Computed values

When a Zn substitutional on Al (Zn<sub>Al</sub>) (site 1 of 3) in ordered Ga<sub>0.5</sub>Al<sub>0.5</sub>N (space group Cm, no. 8) (1 out of 9) is calculated with MACE-MPA-0 (machine-learned potential), the substitution energy is 3.2 eV.
We ran LDA on an As substitutional on Se (As<sub>Se</sub>) (next to 3 Bi) in a sheet of Bi<sub>3</sub>SbSe<sub>3</sub>Te<sub>3</sub> (1 out of 6) (remark: doubtful: it includes the strain energy of another functional's geometry) and found that its substitution energy is 1.4 eV.
When a Sc substitutional on Zr (Sc<sub>Zr</sub>) in ordered Hf<sub>0.5</sub>Zr<sub>0.5</sub>O<sub>2</sub> (space group Pmn2<sub>1</sub>, no. 31) (1 out of 4) is calculated with PET-OMat-S+D3(BJ) (machine-learned potential), the substitution energy is 2.3 eV.
When Si substituting for Ga in Ga4AsN3 (space group P-43m) (1 in 16) is calculated with GGA-PBE (remark: doubtful: it includes the strain energy of another functional's geometry), the substitution energy is -0.9 eV.
When a Bi substitutional on Sb (Bi<sub>Sb</sub>) in Ga<sub>4</sub>Al<sub>2</sub>As<sub>5</sub>Sb (space group Pm, no. 6) (1 out of 4) is calculated with r²SCAN, the substitution energy is 0.7 eV.
We ran GGA-PBE on Ga substituting for Sn (site 2 of 2) in SnO2 (space group Cmmm) (under -2.4% of biaxial strain in the (110) plane, 1 in 8) and found that its substitution energy is 1.3 eV.
When La substituting for Hf (site 2 of 2) in Hf2ZrTaSe8 (space group P2/m) (1 in 4) is calculated with PET-MAD-S 1.6 (machine-learned potential) (remark: doubtful: it includes the strain energy of another functional's geometry), the substitution energy is 0.6 eV.
We ran SevenNet-0 (machine-learned potential) on a Sb substitutional on Sn (Sb<sub>Sn</sub>) (site 1 of 3) in ordered Si<sub>0.5</sub>Sn<sub>0.5</sub> (space group P3m1, no. 156) (1 out of 12) and found that its substitution energy is 0.0 eV.
When a Mg substitutional on Zn (Mg<sub>Zn</sub>) in ZnAl<sub>2</sub>O<sub>4</sub> spinel (space group Fd-3m, no. 227) (1 out of 4) is calculated with LDA, the substitution energy is -2.6 eV.
We ran PET-MAD-S 1.6 (machine-learned potential) on a Ge substitutional on Sb (Ge<sub>Sb</sub>) in Au<sub>5</sub>Sb (space group R32, no. 155) (1 out of 4) and found that its substitution energy is 0.1 eV.
We ran PET-OMat-S+D3(BJ) (machine-learned potential) on a Si substitutional on Ga (Si<sub>Ga</sub>) in a sheet of ordered In<sub>0.5</sub>Ga<sub>0.5</sub>Se (1 out of 9) and found that its substitution energy is 1.1 eV.
We ran PET-MAD-S 1.6 (machine-learned potential) on a Bi substitutional on Te (Bi<sub>Te</sub>) in Mg<sub>3</sub>CTe (space group Pm-3m, no. 221) (1 out of 8) and found that its substitution energy is 1.4 eV.
We ran PBE+D3 on Si substituting for Ga in GaAlAsSb (space group P3m1) (1 in 9) (remark: doubtful: it includes the strain energy of another functional's geometry) and found that its substitution energy is 1.2 eV.
When a Cu substitutional on Zn (Cu<sub>Zn</sub>) (site 1 of 2) in ordered Mg<sub>0.25</sub>Zn<sub>0.75</sub>O (space group Amm2, no. 38) (1 out of 12) is calculated with AM05 (remark: doubtful: it includes the strain energy of another functional's geometry), the substitution energy is 2.8 eV.
We ran GGA-PBEsol on a Ni substitutional on Si (Ni<sub>Si</sub>) (site 1 of 5) in ordered WGe<sub>0.25</sub>Si<sub>1.75</sub> (space group Amm2, no. 38) (1 out of 21) and found that its substitution energy is 1.3 eV.
We ran GGA-PBEsol on a Nb substitutional on Ta (Nb<sub>Ta</sub>) (next to 3 C) in Ta<sub>4</sub>CN (space group P-3m1, no. 164) (1 out of 16) and found that its substitution energy is 0.1 eV.
When a Tl substitutional on Pb (Tl<sub>Pb</sub>) in Pb<sub>2</sub>ZrTiO<sub>6</sub> (space group Pmm2, no. 25) (1 out of 8) is calculated with r²SCAN (remark: doubtful: it includes the strain energy of another functional's geometry), the substitution energy is 2.1 eV.
We ran MACE-MPA-0 (machine-learned potential) on a Mo substitutional on W (Mo<sub>W</sub>) (site 2 of 2) in TaW<sub>3</sub>Si<sub>8</sub> (space group P4/mmm, no. 123) (1 out of 6) and found that its substitution energy is -0.3 eV.
When an As substitutional on O (As<sub>O</sub>) (next to 5 Mg and 1 Zn) in ordered Mg<sub>0.8</sub>Zn<sub>0.2</sub>O (space group C2/m, no. 12) (1 out of 15) is calculated with GGA-PBEsol, the substitution energy is 9.5 eV.
When a P substitutional on S (P<sub>S</sub>) (next to 5 La) in α-LaS<sub>2</sub> (space group P2<sub>1</sub>/c, no. 14) (1 out of 16) is calculated with GGA-PBEsol, the substitution energy is 2.9 eV.
We ran r²SCAN on a La substitutional on Ba (La<sub>Ba</sub>) in BaPtSi<sub>3</sub> (space group I4mm, no. 107) (1 out of 5) and found that its substitution energy is -1.2 eV.
When a Ge substitutional on Al (Ge<sub>Al</sub>) in In<sub>3</sub>BiAlSb<sub>3</sub> (space group R3m, no. 160) (1 out of 4) is calculated with GGA-PBE, the substitution energy is 0.7 eV.
We ran LDA on an Al substitutional on Si (Al<sub>Si</sub>) (site 1 of 5) in GeSi<sub>5</sub>C<sub>5</sub>Sn (space group P3m1, no. 156) (1 out of 20) (remark: doubtful: it includes the strain energy of another functional's geometry) and found that its substitution energy is -0.3 eV.
When Ga substituting for Zn (next to 4 S) in CdZnSSe (space group R3m) (1 in 8) is calculated with r²SCAN, the substitution energy is 1.3 eV.